Calculated properties

| Crystal | Space group | System | Theory | Result |
|---|---|---|---|---|
| chalcopyrite BeGeN$_2$ | - | beryllium-on-germanium antisite (Be$_{Ge}$) | r2SCAN with HSE06 band edges | zero-phonon transition energy for electron capture by the q = -1 defect 2.81 eV; lattice relaxation energy for electron capture by the -1 charge state 1.01 eV; average vibrational quantum for electron capture by a centre of charge -1 71 meV; lower-bound estimate of the Huang–Rhys parameter S for electron trapping in charge state -1 14.1; classical activation energy for non-radiative electron capture by a centre of charge -1 0.81 eV; PL band maximum ħω_max for radiative capture of a CBM electron in charge state -1 1.80 eV |
| Be$_2$S$_3$Zn | Fdd2 | fluorine dopant on a sulfur site (F$_{S}$), site 16b at 0.02 0.42 0.62 | r2SCAN with HSE06 band edges | ZPL energy for hole capture by the -1 charge state 2.53 eV; lattice relaxation energy for hole capture by the -1 charge state 0.72 eV; mean phonon energy of the q → q + 1 hole-capture transition with q = -1 36 meV; lower bound on the Huang–Rhys factor S for hole capture in charge state -1 19.8; classical activation energy for non-radiative capture of a hole by the defect with charge -1 1.14 eV; luminescence peak if a centre of charge -1 captures a hole radiatively 1.81 eV |